Formula	Symmetry	Functional	Result
GeRhY	Pnma, #62	DFT (r2SCAN)	bare intraband plasma frequency ħω_p 3.02 eV; smallest eigenvalue of the unscreened plasma frequency tensor 2.54 eV; lowest bulk plasmon energy 16.02 eV; fraction of incident sunlight absorbed by an opaque specimen 50 %; luminous transmittance T_lum for a 10 nm thin film 29 %; hyperbolic bandwidth 0.00 eV
BaClSe	Immm, #71	r²SCAN+rVV10	mean Bader basin volume V_Bader of Ba 26.6 Å^3; mean Bader basin volume V_Bader of Se 38.7 Å^3; mean Bader basin volume V_Bader of Cl 34.4 Å^3
Np3S8Tl4Y	R-3m, #166	r²SCAN+rVV10	conduction-band density-of-states effective mass 2.2 m_e; electron effective density of states (Nc) at 300 K 8.1e+19 cm^-3; spacing of the two lowest conduction bands in the spin channel of the CBM 0.00 eV; effective hole mass 1.3 m_e; valence band DOS mass 2.8 m_e; hole effective density of states (Nv) at 300 K 1.2e+20 cm^-3
normal spinel magnesium orthostannate	-	DFT (r2SCAN)	energy offset between the first and second valence bands 0.00 eV
LiNbO6Sr3	R-3c, #167	DFT (r2SCAN)	EFG tensor eigenvalue Vzz for Li -0.061 ×10²¹ V/m²; η of the EFG at Li 0.00; absolute value of the nuclear quadrupole coupling constant of lithium 0.059 MHz; highest nuclear quadrupole resonance frequency of lithium 0.030 MHz; EFG tensor eigenvalue Vzz for Sr -4.20 ×10²¹ V/m²; η of the EFG at Sr 0.78
AgLaPdY	Amm2, #38	DFT (r2SCAN)	EFG tensor eigenvalue Vzz for La -5.48 ×10²¹ V/m²; η of the EFG at La 0.61; absolute value of the nuclear quadrupole coupling constant of lanthanum 27.3 MHz; highest nuclear quadrupole resonance frequency of lanthanum 5.62 MHz; EFG tensor eigenvalue Vzz for Y 2.78 ×10²¹ V/m²; η of the EFG at Y 0.08
Bi2NaPaS6	R3, #146	r²SCAN shifted to the HSE06 gap+SOC	computed onset–gap separation (E_onset − E_gap) 0.04 eV; E_onset (direct absorption, α = 10/μm) 2.40 eV; direct optical absorption coefficient α at λ = 589 nm 3.0 per μm; ideal solar cell efficiency η (thickness L = 0.5 μm, direct absorption) 23.0 %
C17H17N3O	P2_1, #4	r²SCAN+rVV10	formation energy relative to the convex hull 202 meV atom⁻¹; atomization energy per atom 5.00 eV per atom; ρ 1.38 g/cm³